- boron monoselenide in R-3m, at 1.5 GPa: r²SCAN+D3(BJ) lattice constant a 3.238 Å, lattice constant c 20.58 Å, density 4.788 g/cm³, mean distance to the nearest neighbour 1.879 Å, shortest distance from B to its first shell of neighbours 1.676 Å, longest distance from B to its first shell of neighbours 1.676 Å
- Sr2MnSnO6 (strontium manganese tin oxide) in I4/m: DFT-PBEsol electron effective mass 0.85 m_e
- Hf-Zr-Au-Al compound HfZrAu2Al2 in Amm2: DFT-HSE06 (remark: doubtful: the cell and its end members may not have kept one structure) energy of mixing from ZrAuAl and HfAuAl in the P-6m2 structure -24.02 meV/atom
- TiP2O6F2 in P-3m1, +1.5% biaxial strain in the (0001) plane, other dimensions held: optB88-vdW (remark: doubtful: it relaxed to a cell whose proportions differ from the given one's by over 8%) energy relative to the unstrained cell 5.149 meV/atom, mean in-plane stress, positive in tension 4.350 GPa
- Hg6SSe4Te in P3m1, on the lattice of Cd6SSe4Te: DFT-r2SCAN mean distance to the nearest neighbour 2.643 Å, mean distance from the Hg site to its 4 nearest neighbours 2.671 Å
- CdPtSn2O6 in Cmmm, at 6 GPa: DFT-HSE06 (remark: doubtful) calculated band gap 0.37 eV
- KNa4CuO2Se in P4/mmm: WC (remark: doubtful: it includes the strain energy of another functional's geometry) formation energy -1.10 eV/atom
- BaSr3Ni4Si4 in I4mm, +2.25% biaxial strain in the (100) plane, other dimensions held: r²SCAN+SOC density of states within about 0.4 eV of the Fermi level 0.671 states/eV per atom, energy relative to the unstrained cell 5.249 meV/atom, mean in-plane stress, positive in tension 1.483 GPa